Simulation summary

HSE06 ΔSCF on r2SCAN geometries run on zincite (ZnO), (Sn_Zn + Ag_Zn) complex, charge +1, atom: O with 2 Zn at 1.94 Å, 1 Sn at 2.11 Å and 1 Ag at 2.28 Å, 2.1 Å from the defect (remark: such values missed their lab check) finished: O 1s BE shift vs. pristine crystal = 0.26 eV
PBEsol ΔSCF on r2SCAN+rVV10 geometries run on silicon (100) surface in the 2×1 reconstruction with one hydrogen atom bonded to each dimer atom, O atom (bonded to 2 Si of the surface) of reacted MoOCl4 (split into Cl4Mo (on H) and O (on Si)), coverage 0.85 per nm² (remark: not checked against measurements; other products may be lower) finished: O 1s core-level shift (CLS) from the line of O bound to Mo in gas-phase MoOCl4 = -3.05 eV
HSE06 ΔSCF run on HfO2 (monoclinic, (001) orientation) on SiO2 (amorphous), O atom (bonded to 2 Si at 1.61 to 1.67 Å with an angle of 131°; 3.4 Å from the defect's centre; 2.7 Å into the amorphous SiO2 from the interface) at an O vacancy with added 2 F (charge 0; 0.1 Å into the amorphous SiO2 from the interface) in a stack (remark: atoms' shifts narrowly missed their lab check; one small model of the interface; atoms move off their sites; includes this model's interface dipole) finished: O 1s XPS chemical shift from the mean line inside the monoclinic HfO2 layer of the defect-free stack = 2.05 eV
HSE06 ΔSCF on r2SCAN+rVV10 geometries run on bare hexagonal La2O3(0001), surface O atom (bonded to 3 La, and to Mo of the adsorbate; 0.3 Å above the adsorbate-free surface's top heavy atom) beside intact adsorbed MoO2Cl2, coverage 0.83 per nm² (remark: its lab check passed, but had no case like this; the substrate's O line converged slowly; a little less sure, as it converged slowly) finished: O 1s relative binding energy (substrate line set to zero) = 1.87 eV
LAK ΔSCF on r2SCAN geometries run on In-Ga-O in the amorphous phase (In:Ga at. ratio 1:2), O atom (neighbours Ga at 1.82 Å (which has 5 O), Ga at 1.85 Å (4 O), In at 2.09 Å (6 O); 3.66 Å from the defect) at interstitial H (charge -1; as H on metal; nearest metals Ga at 1.5 Å, Ga at 1.9 Å, Ga at 2.8 Å, In at 3.0 Å and Ga at 3.1 Å) (remark: not checked against measurements; a learned potential made the glass; usually not the lowest form at this charge; without the cell's charged background, about 0.2 eV higher per unit of positive charge) finished: O 1s core-level binding energy shift relative to the O average in the defect-free film = -0.24 eV
HSE06 ΔSCF on r2SCAN geometries run on In-Ga-O in the amorphous phase (In:Ga at. ratio 3:1), O atom (of a hydroxyl; neighbours Ga at 1.91 Å (which has 4 O), In at 2.23 Å (6 O); H at 0.995 Å; 1.0 Å from the defect) at interstitial H (charge -1; as a hydroxyl; nearest metals Ga at 2.3 Å, In at 2.7 Å, In at 2.8 Å, In at 2.9 Å and In at 3.1 Å) (remark: a learned potential made the glass; metals trap two of the electrons, and in HSE06 such forms are almost never as stable as charge +1; includes a lasting rearrangement of the glass; without the cell's charged background, about 0.2 eV higher per unit of positive charge) finished: O 1s core-level binding energy shift relative to the O average in the defect-free film = 0.59 eV
r2SCAN ΔSCF on r2SCAN+rVV10 geometries run on α-cristobalite SiO2(101) slab with single (Q3) silanols at a coverage of 4.9 nm⁻², O atom (in C4H10AlO3; bonded to 2 O) of the adsorbed product of the step O-AlEt2* + O3 → O-AlEt(OOOEt)* (earlier: AlEt3 monomer binds at O-H and loses Et as C2H6), coverage 0.61 per nm² (remark: not checked against measurements; the product may have lower forms; less sure, as electrons probably drifted into a level that the hole pulls down) finished: O 1s XPS binding-energy shift relative to O bonded to 2 O in O3 gas = -7.37 eV, final-state (screening) contribution to the O 1s core-level binding-energy shift relative to O bonded to 2 O in gaseous O3 = -2.19 eV
HSE06 ΔSCF on r2SCAN+rVV10 geometries run on hydroxylated β-Ga2O3(010) surface with 5.8 terminal and 5.8 bridging OH groups per nm², O atom (in HO2; bonded to H and O) of the adsorbed product of the step OH* + H2O2 → OOH* + H2O, coverage 0.73 per nm² (remark: not checked against measurements; the product may have lower forms; less sure, as electrons probably drifted into a level that the hole pulls down) finished: O 1s core-level shift with respect to O bound to H and another O in gaseous H2O2 = -2.08 eV